Calculated properties

Crystal & Case & Theory & Remark & Result \\
\hline
slab model of the tetragonal ZrO2 (001) surface (P42/nmc, free-standing, 8 cation layers) & hkl for a 3.6 × 3.6 × 5.2 Å cell, adsorbate-free, in-plane cell optimized, areas quoted as cleaved & r2SCAN+rVV10 & not checked against measurements; the film left that phase as it relaxed, and what it became depends on the search & mean cation Bader charge in cation layer 1 (counted from the surface, mean of both faces) 2.62 e; mean cation Bader charge in cation layer 2 (counted from the surface, mean of both faces) 2.66 e; mean cation Bader charge in cation layer 3 (counted from the surface, mean of both faces) 2.67 e; mean cation Bader charge in cation layer 4 (counted from the surface, mean of both faces) 2.67 e \\
slab model of the tetragonal Hf0.5Zr0.5O2 (110) surface (P42/nmc, free-standing, 6 cation layers) & indexed with a = 3.6 Å, b = 3.6 Å, c = 5.2 Å, alternating Hf/Zr layers, coverage of 4 H2O per 26 Å² surface cell on each side & r2SCAN+rVV10 & not checked against measurements & mean cation Bader charge in cation layer 1 (counted from the surface, mean of both faces) 2.71 e; mean cation Bader charge in cation layer 2 (counted from the surface, mean of both faces) 2.67 e; mean cation Bader charge in cation layer 3 (counted from the surface, mean of both faces) 2.68 e \\
slab model of the tetragonal HfO2 (101) surface (P42/nmc, free-standing, 3 cation layers) & hkl for a 3.6 × 3.6 × 5.2 Å cell, adsorbate-free, in-plane cell optimized, areas quoted as cleaved & r2SCAN+rVV10 & not checked against measurements; the film left that phase as it relaxed, and what it became depends on the search & mean cation Bader charge in cation layer 1 (counted from the surface, mean of both faces) 2.68 e; mean cation Bader charge in cation layer 2 (counted from the surface, mean of both faces) 2.69 e \\